Formula  Case  Theory  Remark  E − E_VBM of the second-lowest majority-spin Mo d level in the conduction band, band average [eV]  Bottom of the second-lowest Mo d level in the conduction band in the majority-spin channel, referenced to the valence band maximum [eV]  Maximum energy of the second-lowest majority-spin Mo d level within the conduction band above the VBM [eV]  Occupation of the second-lowest majority-spin Mo d level in the CB [%]  Mo character of the second-lowest majority-spin Mo d resonance in the conduction band [%]
Pmc21 MgZnO2 doped with 1.3×10^21 cm^-3 Mo on Mg sites (6.25% substitution)  ordered alloy, periodic array of neutral dopants, at the undoped r2SCAN lattice, site symmetry 1, no spin-orbit coupling  LAK on r²SCAN geometries  not checked against measurements; another form is close in energy, and other methods may prefer it  4.50  4.14  5.14  0.0  60